{"compound": "fcc Au(100) covered by rock-salt ThSe(100)", "method": "r2SCAN+rVV10", "interface separation energy [J m⁻²]": 2.28, "shortest nearest-neighbour distance across the interface [Å]": 3.00, "contact potential across the interface [eV]": -2.43}
{"compound": "cation-ordered rock-salt Li3NbO4(100) covered by fcc Al(100)", "method": "r2SCAN+rVV10", "remark": "this method failed a lab check: work of separation", "interface separation energy [J m⁻²]": 0.624}
{"compound": "amorphous SiO2/HfO2 with an oxide layer of 50% Ga and 50% Pr", "method": "r2SCAN", "remark": "a learned potential made the glass", "change in threshold voltage [V]": -0.323, "thickness increment Δt [Å]": 2.42, "energy per cation relative to the crystalline oxide [eV]": -0.105}
{"compound": "rock-salt MgO(100) covered by tetragonal Ba2ZnN2(001), lattice match 2", "method": "r2SCAN+rVV10", "interface separation energy [J m⁻²]": 0.558, "shortest nearest-neighbour distance across the interface [Å]": 2.18, "interface dipole [eV]": -1.57}
{"compound": "orthorhombic LaRh(010) covered by hexagonal LaCu2(10-11)", "method": "r2SCAN+rVV10", "interface separation energy [J m⁻²]": 1.75, "shortest nearest-neighbour distance across the interface [Å]": 2.54, "contact potential across the interface [eV]": 0.378}
{"compound": "Cu(111) on BeO(10−10) (wurtzite structure)", "method": "r2SCAN+rVV10", "interface spacing [Å]": 2.31}
{"compound": "ThCuAs2", "space_group": "P4/nmm", "method": "r2SCAN", "average volume per atom [Å³/atom]": 20.2}
{"compound": "Fm-3m NaI(100) on Cmcm Ca3VN3(100)", "method": "r2SCAN+rVV10", "interface separation energy [J m⁻²]": 0.528, "shortest nearest-neighbour distance across the interface [Å]": 2.43, "interface dipole [eV]": 1.03}
{"compound": "cubic PbTiO3(110) covered by cubic OsSi(110)", "method": "r2SCAN+rVV10", "interface separation energy [J m⁻²]": 2.09, "shortest nearest-neighbour distance across the interface [Å]": 1.69, "interface dipole [eV]": 1.97}
{"compound": "R-3c CaCO3(10-14) on Fddd InOF(100)", "method": "r2SCAN+rVV10 with HSE06 band edges", "barrier height for holes going from CaCO3 to InOF [eV]": 1.31, "barrier height for electrons going from InOF to CaCO3 [eV]": 5.30}
{"compound": "Pna21 MgSiN2(100) on P63/mmc MoTe2(0001)", "method": "r2SCAN+rVV10", "interface separation energy [J m⁻²]": 0.505, "shortest nearest-neighbour distance across the interface [Å]": 3.14, "interface dipole [eV]": -0.0831}
{"compound": "monoclinic Ca3V2O8(201) covered by tetragonal TiAl3(112)", "method": "r2SCAN+rVV10", "shortest nearest-neighbour distance across the interface [Å]": 1.81, "interface dipole [eV]": 0.390}
{"compound": "rhombohedral CdCN2(01-12) covered by bcc Mo(110)", "method": "r2SCAN+rVV10", "remark": "this method failed a lab check: work of separation", "interface separation energy [J m⁻²]": 2.15}
{"compound": "Pmmn Cu3Al(021) on P4/nmm BaHfN2(001)", "method": "r2SCAN+rVV10 with HSE06 band edges", "remark": "this method failed a lab check: a barrier's change between two metals on one substrate", "Schottky barrier height for electrons [eV]": 0.496, "Schottky barrier height for holes [eV]": 1.65}
{"compound": "rhombohedral Bi2Se3(0001) covered by cubic ScPd3(111)", "method": "r2SCAN+rVV10", "shortest nearest-neighbour distance across the interface [Å]": 2.51, "interface dipole [eV]": -0.112}
{"compound": "R-3c Zr3O(0001) on P63/mmc Hf(0001)", "method": "r2SCAN+rVV10", "interface separation energy [J m⁻²]": 4.40, "shortest nearest-neighbour distance across the interface [Å]": 3.13, "contact potential across the interface [eV]": -0.194}